Computed values

PET-OMat-S+D3(BJ) (machine-learned potential) run on KZn2InSe4 (space group I222, no. 23) finished: heat of formation = -0.62 eV atom⁻¹
PBEsol run on LaSc2InN4 (space group P4/mmm, no. 123), at the lattice parameters of YSc2InN4 finished: density of states within about 0.2 eV of the Fermi energy = 0.241 states/eV per atom